NaCrW2O8 (space group P2/c)
functional: r2SCAN+U shifted to the HSE06 gap
index of refraction for b-polarized light (589 nm): 2.17
refractive index at 589 nm in a direction 19° from the a axis: 2.22
n (λ = 589 nm, E at 19° to c): 2.24

IrBiCl6 (space group C2)
functional: r2SCAN+rVV10 shifted to the HSE06 gap
refractive index along c* at a wavelength of 589 nm: 2.08
index of refraction for b-polarized light (589 nm): 2.19
index of refraction for a-polarized light (589 nm): 2.20

AuMnRbS2 (space group Cmme)
functional: r2SCAN+rVV10 shifted to the HSE06 gap
index of refraction for a-polarized light (589 nm): 2.88
index of refraction for b-polarized light (589 nm): 2.38
refractive index n_c at 589 nm: 2.59

V3OF7 (space group C2221)
functional: r2SCAN+U shifted to the HSE06 gap
index of refraction for a-polarized light (589 nm): 1.58
index of refraction for b-polarized light (589 nm): 1.64
refractive index n_c at 589 nm: 3.18

Am3O4Br (space group Cmcm)
functional: r2SCAN shifted to the HSE06 gap
index of refraction for a-polarized light (589 nm): 2.57
index of refraction for b-polarized light (589 nm): 2.57
refractive index n_c at 589 nm: 2.81

HoTl2RbBr6 (space group R3)
functional: r2SCAN+rVV10 shifted to the HSE06 gap
refractive index for 589 nm light polarised normal to the c axis: 1.95
refractive index n_c at 589 nm: 1.91

olivine-type SnMg2Se4
functional: r2SCAN+rVV10 shifted to the HSE06 gap
index of refraction for a-polarized light (589 nm): 2.67
index of refraction for b-polarized light (589 nm): 2.67
refractive index n_c at 589 nm: 2.90

LaNb3O9 (space group P21/m)
functional: r2SCAN shifted to the HSE06 gap
n (λ = 589 nm, E at 3° to c): 2.26
refractive index at 589 nm nearly parallel to a*: 2.33
index of refraction for b-polarized light (589 nm): 2.42

Na2CeNpBr8 (space group P-1)
functional: r2SCAN+U shifted to the HSE06 gap
refractive index at 589 nm in a direction 37° from the a axis: 1.71
n (λ = 589 nm, E at 52° to c): 1.78
n (λ = 589 nm, E at 38° to c): 1.80

Ca2PO4Br (space group Pbcm)
functional: r2SCAN shifted to the HSE06 gap
index of refraction for a-polarized light (589 nm): 1.80
index of refraction for b-polarized light (589 nm): 1.78
refractive index n_c at 589 nm: 1.78

CdInBr2F (space group P21/m)
functional: r2SCAN+rVV10 shifted to the HSE06 gap
refractive index at 589 nm in a direction 31° from the a axis: 2.03
index of refraction for b-polarized light (589 nm): 2.15
n (λ = 589 nm, E at 52° to c): 2.18

KAlGe3O8 (space group Cm)
functional: r2SCAN shifted to the HSE06 gap
refractive index at 589 nm nearly parallel to a*: 1.80
n (λ = 589 nm, E at 10° to c): 1.81
index of refraction for b-polarized light (589 nm): 1.85

SnNb3P6O24 (space group R3)
functional: r2SCAN shifted to the HSE06 gap
refractive index for 589 nm light polarised normal to the c axis: 1.67
refractive index n_c at 589 nm: 1.32

In2TlRbBr8 (space group I-4)
functional: r2SCAN+rVV10 shifted to the HSE06 gap
refractive index for 589 nm light polarised normal to the c axis: 1.94
refractive index n_c at 589 nm: 1.93

UIClF (space group R3m)
functional: r2SCAN+rVV10 shifted to the HSE06 gap
refractive index for 589 nm light polarised normal to the c axis: 2.09
refractive index n_c at 589 nm: 2.02

TcNa3Cl7 (space group Cm)
functional: r2SCAN+rVV10 shifted to the HSE06 gap
n (λ = 589 nm, E at 24° to c): 1.81
index of refraction for b-polarized light (589 nm): 1.83
refractive index at 589 nm in a direction 29° from the a axis: 1.83

quartz-type BAsO4 (space group P3121)
functional: r2SCAN shifted to the HSE06 gap
refractive index for 589 nm light polarised normal to the c axis: 1.73
refractive index n_c at 589 nm: 1.76
measured: BAsO4 (I-4): refractive index 1.681 (at 589 nm, in the basal plane), refractive index 1.69 (at 589 nm, along c)

TiIn2F8 (space group C2/m)
functional: r2SCAN+U+rVV10 shifted to the HSE06 gap
index of refraction for b-polarized light (589 nm): 1.67
refractive index along c* at a wavelength of 589 nm: 1.79
index of refraction for a-polarized light (589 nm): 1.88

CdLiNaBr4 (space group Imma)
functional: r2SCAN+rVV10 shifted to the HSE06 gap
index of refraction for a-polarized light (589 nm): 1.84
index of refraction for b-polarized light (589 nm): 1.86
refractive index n_c at 589 nm: 1.87

V3SBr6Cl (space group Cm)
functional: r2SCAN+U+rVV10 shifted to the HSE06 gap
n (λ = 589 nm, E at 37° to c): 2.27
refractive index at 589 nm in a direction 37° from the a axis: 2.58
index of refraction for b-polarized light (589 nm): 2.83

NaScPo2 (space group R-3m)
functional: r2SCAN+rVV10 shifted to the HSE06 gap
refractive index for 589 nm light polarised normal to the c axis: 4.03
refractive index n_c at 589 nm: 3.18

BaNi3V2O10H2 (space group R-3m)
functional: r2SCAN+U shifted to the HSE06 gap
refractive index for 589 nm light polarised normal to the c axis: 2.05
refractive index n_c at 589 nm: 2.09

Sb3O4F (space group Cc)
functional: r2SCAN+rVV10 shifted to the HSE06 gap
index of refraction for b-polarized light (589 nm): 2.09
refractive index at 589 nm in a direction 32° from the a axis: 2.14
n (λ = 589 nm, E at 20° to c): 2.23

AgMgCr2O8 (space group C2/m)
functional: r2SCAN shifted to the HSE06 gap
n (λ = 589 nm, E at 3° to c): 1.24
refractive index at 589 nm nearly parallel to a*: 1.97
index of refraction for b-polarized light (589 nm): 2.30